| Compound | Symmetry | Functional | Result |
|---|---|---|---|
| La3Ce | Pm-3m | PBEsol | density ρ 7.476 g/cm³; mean nearest-neighbour (NN) spacing 3.523 angstrom; average nearest-neighbor distance around Ce (CN = 12) 3.523 angstrom; average nearest-neighbor distance around La (CN = 12) 3.523 angstrom |
| SnGeSb2Se2Te3 | Cm | PBEsol | density ρ 6.139 g/cm³; mean nearest-neighbour (NN) spacing 2.811 angstrom; cell length a 13.34 angstrom; b 5.909 angstrom; lattice constant c 9.264 angstrom; conventional unit cell angle β 133.7 deg |
| GeLuScTiO6 | R3 | LDA | density ρ 6.097 g/cm³; mean nearest-neighbour (NN) spacing 1.975 angstrom; cell length a 5.237 angstrom; lattice constant c 15.01 angstrom; average nearest-neighbor distance around Sc (CN = 6) 2.100 angstrom; average nearest-neighbor distance around Lu (CN = 6) 2.206 angstrom |
| Ca4Zr4S11O | P1 | PBE | density ρ 3.399 g/cm³; mean nearest-neighbour (NN) spacing 2.515 angstrom; cell length a 6.495 angstrom; b 6.983 angstrom; lattice constant c 9.634 angstrom; average nearest-neighbor distance around O (CN = 3) 2.355 angstrom |
| In8Al2P6SbAs3 | Pm | LDA | density ρ 4.902 g/cm³; mean nearest-neighbour (NN) spacing 2.514 angstrom; cell length a 7.204 angstrom; b 4.152 angstrom; lattice constant c 17.21 angstrom; conventional unit cell angle β 98.02 deg |
| SiGe2 | C2221 | r2SCAN | density ρ 4.805 g/cm³; mean nearest-neighbour (NN) spacing 2.429 angstrom; cell length a 8.272 angstrom; b 8.296 angstrom; lattice constant c 6.983 angstrom; average nearest-neighbor distance around Ge (CN = 4) 2.459 angstrom |
| La2MgZn | P4/mmm | PBE | density ρ 5.304 g/cm³; mean nearest-neighbour (NN) spacing 3.343 angstrom; average nearest-neighbor distance around Zn (CN = 8) 3.343 angstrom; average nearest-neighbor distance around Mg (CN = 8) 3.343 angstrom |
| ordered K1.5Na0.5Te | P-4m2 | PBE | density ρ 2.554 g/cm³; mean nearest-neighbour (NN) spacing 3.451 angstrom; cell length a 5.667 angstrom; lattice constant c 8.007 angstrom; average nearest-neighbor distance around K (CN = 4) 3.489 angstrom; average nearest-neighbor distance around Na (CN = 4) 3.412 angstrom |
| ordered Pt2Si0.75Ge0.25 | P4/mmm | PBE | density ρ 14.74 g/cm³; mean nearest-neighbour (NN) spacing 2.496 angstrom; cell length a 5.623 angstrom; lattice constant c 6.121 angstrom; average nearest-neighbor distance around Si (CN = 8) 2.497 angstrom; average nearest-neighbor distance around Ge (CN = 8) 2.545 angstrom |
| CdZnNbVO7 | P1 | PBE | density ρ 4.494 g/cm³; mean nearest-neighbour (NN) spacing 1.831 angstrom; cell length a 5.363 angstrom; b 5.429 angstrom; lattice constant c 5.906 angstrom; average nearest-neighbor distance around V (CN = 4) 1.723 angstrom |
| YScV2Si4S4 | I4mm | PBEsol | density ρ 4.225 g/cm³; mean nearest-neighbour (NN) spacing 2.523 angstrom; cell length a 4.892 angstrom; lattice constant c 15.65 angstrom; average nearest-neighbor distance around Sc (CN = 9) 2.771 angstrom; average nearest-neighbor distance around Y (CN = 9) 2.780 angstrom |
| Pt4Se4TeS3 | P3m1 | PBE+D3(BJ) | density ρ 9.344 g/cm³; mean nearest-neighbour (NN) spacing 2.469 angstrom; cell length a 7.461 angstrom; lattice constant c 4.866 angstrom; average nearest-neighbor distance around Te (CN = 3) 2.652 angstrom; average nearest-neighbor distance around S (CN = 3) 2.425 angstrom |
| Ga2Al2SiGeO10 | P1 | PBE | density ρ 3.918 g/cm³; mean nearest-neighbour (NN) spacing 1.765 angstrom; cell length a 5.752 angstrom; b 8.122 angstrom; lattice constant c 8.242 angstrom; average nearest-neighbor distance around Ge (CN = 4) 1.771 angstrom |
| MnCo3 | Pm-3m | PBEsol | density ρ 9.467 g/cm³; mean nearest-neighbour (NN) spacing 2.431 angstrom; cell length a 3.438 angstrom; average nearest-neighbor distance around Mn (CN = 12) 2.431 angstrom; average nearest-neighbor distance around Co (CN = 12) 2.431 angstrom |
| Ba3SrHg2Bi4 | Cm | PBEsol | density ρ 7.662 g/cm³; mean nearest-neighbour (NN) spacing 3.144 angstrom; cell length a 16.04 angstrom; b 7.215 angstrom; lattice constant c 7.279 angstrom; conventional unit cell angle β 116.6 deg |
| WHfSe4 | P1 | r²SCAN+D3(BJ) | density ρ 8.397 g/cm³; mean nearest-neighbour (NN) spacing 2.571 angstrom; average nearest-neighbor distance around Hf (CN = 6) 2.648 angstrom |